Within DFT (r2SCAN), ScAl6BP8 (P3m1) is found to have a hole eff. mass (directional harmonic avg.) of 0.446 m₀.

CdSnO₂ (Pmn2₁) was studied in DFT (r2SCAN) (remark: doubtful), where its hole eff. mass (directional harmonic avg.) equals 0.791 m₀.

Within DFT (PBEsol), ZnBe₄SeTe₄ (Imm2) is found to have a hole eff. mass (directional harmonic avg.) of 0.304 m₀.

Within LAK, In₂NbVO₈ (P2) (remark: doubtful) is found to have a hole eff. mass (directional harmonic avg.) of 1.389 m₀.

Within SCAN+rVV10, Ga₂AlAsSe₃ (Cm) is found to have a hole eff. mass (directional harmonic avg.) of 0.716 m₀.

MgZn2HgSe4 (Ama2) was studied in DFT (r2SCAN), where its hole eff. mass (directional harmonic avg.) equals 0.276 m₀ and its total energy with respect to the I4̄-ordered phase equals 3.545 meV atom⁻¹.

Within SCAN, Rb₂InAsBr₆ (R3̄) is found to have a hole eff. mass (directional harmonic avg.) of 0.049 m₀.

2H-tungsten ditelluride (at 2 GPa) was studied in TM (remark: doubtful), where its hole eff. mass (directional harmonic avg.) equals 1.180 m₀.

Hf2N2Se (P63/mmc) (-1.6% biaxial strain in the (0001) plane) was studied in MS0, where its hole eff. mass (directional harmonic avg.) equals 0.391 m₀, its elastic strain energy equals 9.607 meV atom⁻¹ and its mean biaxial stress (tension positive) equals -6.263 GPa.

CaIrO3-type aluminum oxide (at 4.5 GPa) was studied in DFT (PBEsol), where its hole eff. mass (directional harmonic avg.) equals 1.040 m₀.

Cs₅AuO₂Te (P4/mmm) (+0.75% uniaxial strain along [001]) was studied in DFT (PBEsol) (remark: doubtful), where its hole eff. mass (directional harmonic avg.) equals 1.681 m₀.

Within DFT (PBEsol), ScGaN₂ (P3m1) (at 1.5 GPa) is found to have a hole eff. mass (directional harmonic avg.) of 2.326 m₀.

C₁₄H₆Mn₂O₆ (P1̄) (at 3 GPa) was studied in HSE06+D3 (remark: doubtful), where its hole eff. mass (directional harmonic avg.) equals 7.242 m₀.

indium telluride chloride (C2/m) was studied in MGGAC (remark: doubtful: the cells may differ in a second way, such as a distortion that only some of them made, so their differences needn't come from the stated change), where its hole eff. mass (directional harmonic avg.) equals 0.889 m₀.

Within rSCAN, palmierite-type Ba₃Nb₂O₈ (R3̄m) is found to have a hole eff. mass (directional harmonic avg.) of 1.660 m₀.

Within r2SCAN-L, CdZn₄S₂Se₃ (I4̄m2) is found to have a hole eff. mass (directional harmonic avg.) of 0.334 m₀.

Within DFT (PBEsol), tristrontium tungstate (Fm3̄m) (on the lattice of Ba3WO6) (remark: doubtful) is found to have a hole eff. mass (directional harmonic avg.) of 1.965 m₀.

layered perovskite strontium pyroniobate (Cmc2₁) (-1% uniaxial strain along [100]) was studied in DFT (PBEsol) (remark: doubtful), where its hole eff. mass (directional harmonic avg.) equals 1.876 m₀.

Within DFT (r2SCAN), lithium tantalate (Pnma) (remark: doubtful) is found to have a hole eff. mass (directional harmonic avg.) of 2.446 m₀.

CsTiSe₂ (C2/c) (-3% biaxial strain in the (100) plane, other dimensions held) was studied in DFT (r2SCAN) (remark: doubtful), where its hole eff. mass (directional harmonic avg.) equals 4.208 m₀.

Within DFT-LDA, CaMgGe₂P₄ (I4̄) is found to have a hole eff. mass (directional harmonic avg.) of 0.317 m₀.

Within DFT (PBEsol), LaSnSbO₆ (P3̄1c) (remark: doubtful) is found to have a hole eff. mass (directional harmonic avg.) of 2.686 m₀.

Ga2Si2S5O (Cm) was studied in DFT (r2SCAN), where its hole eff. mass (directional harmonic avg.) equals 0.735 m₀.

Within DFT (PBEsol), Ba₂ZrHfO₆ (P4/mmm) (remark: doubtful) is found to have a hole eff. mass (directional harmonic avg.) of 1.208 m₀.

Experimentally, SiC (6H, P63mc) has a hole mass of 1 m_e. Within DFT (r2SCAN), 15R-SiC (R3m) is found to have a hole eff. mass (directional harmonic avg.) of 0.594 m₀.

In₂WO₆ (C2/m) (on the lattice of Bi2WO6) was studied in DFT (r2SCAN) (remark: doubtful), where its hole eff. mass (directional harmonic avg.) equals 2.721 m₀.

Within SOGGA11, CH₃Br (P2₁/c) (remark: doubtful) is found to have a hole eff. mass (directional harmonic avg.) of 4.147 m₀.

Sn₂CdO₃ (Pmn2₁) was studied in rev-vdW-DF2, where its hole eff. mass (directional harmonic avg.) equals 0.491 m₀.

Within rev-vdW-DF2, GaAlS₃ (Cmc2₁) is found to have a hole eff. mass (directional harmonic avg.) of 0.785 m₀.

Sb₂SeO₆ (Ccce) was studied in DFT-LDA, where its hole eff. mass (directional harmonic avg.) equals 1.412 m₀.

Within hybrid DFT (HSE06), CsKNH₅ (Cm) (remark: doubtful) is found to have a hole eff. mass (directional harmonic avg.) of 7.022 m₀.

Within vdW-DF, CaMgMo2N6 (P1) (+2% biaxial strain in the (010) plane, other dimensions held) is found to have a hole eff. mass (directional harmonic avg.) of 1.093 m₀.